Simulation summary

| Compound | System | Functional | Remark | Result |
|---|---|---|---|---|
| SiO2 on Si3N4 | O atom (bonded to 3 Si at 1.76 to 1.83 Å; 4.3 Å from the defect's centre; 1.6 Å into the amorphous SiO2 from the interface) at an O vacancy (charge +2; 0.2 Å into the amorphous SiO2 from the interface) in a stack | PBEsol ΔSCF on HSE06 geometries | atoms' shifts narrowly missed their lab check; one small model of the interface; the defect has rebonded away from its first site | core-level O 1s binding-energy shift (relative to the mean line inside the amorphous SiO2 without the defect) 2.24 eV; initial-state part of the O 1s shift (relative to the mean line inside the amorphous SiO2 without the defect) 3.05 eV; final-state (screening) part of the O 1s shift (relative to the mean line inside the amorphous SiO2 without the defect) -0.81 eV |
| fluorine-terminated m-HfO2(001) with a bridging F density of 7.6 nm⁻² | O atom (in C6H15O3Si; bonded to C and Si, and to Hf of the surface) of reacted Si(OEt)4 (split into C6H15O3Si (on Hf and O) and C2H5O (on Hf)), adsorbed at a surface density of 0.95 × 10¹⁴ per cm² | HSE06 ΔSCF on r2SCAN+rVV10 geometries | not checked against measurements; one of several forms of this termination; the surface is metastable, as it has a lower form; other products may be lower | core-level O 1s binding-energy shift (relative to O bonded to C and Si in gaseous Si(OEt)4) 1.09 eV |
| non-crystalline In-Zn oxide of metal composition In:Zn = 1:3 | O atom (of a hydroxyl; neighbours Zn at 1.97 Å (which has 5 O), Zn at 2.00 Å (4 O), Zn at 2.02 Å (4 O); H at 1.000 Å; 1.0 Å from the defect) at interstitial H (charge -1; as a hydroxyl; nearest metals Zn at 2.2 Å, Zn at 2.4 Å, Zn at 2.5 Å, Zn at 2.5 Å and Zn at 2.6 Å) | HSE06 ΔSCF on r2SCAN geometries | a learned potential made the glass; it may ionize in a larger cell; metals trap two of the electrons, and in HSE06 such forms are almost never as stable as charge +1; without the cell's charged background, about 0.2 eV higher per unit of positive charge | core-level O 1s binding-energy shift (relative to its element's mean in the defect-free film) 1.03 eV |
| amorphous Al2O3 on (-201) β-Ga2O3 | O atom (bonded to 3 Ga at 1.83 to 1.93 Å; 5.0 Å from the defect's centre; 5.7 Å into the β-Ga2O3 from the interface) at an O vacancy with added 2 H (charge +2; 2.4 Å into the β-Ga2O3 from the interface) in a stack | PBEsol ΔSCF on HSE06 geometries | atoms' shifts narrowly missed their lab check; one small model of the interface; the glass has partly ordered | core-level O 1s binding-energy shift (relative to the mean line inside the β-Ga2O3 without the defect) 0.66 eV; initial-state part of the O 1s shift (relative to the mean line inside the β-Ga2O3 without the defect) 0.41 eV; final-state (screening) part of the O 1s shift (relative to the mean line inside the β-Ga2O3 without the defect) 0.25 eV |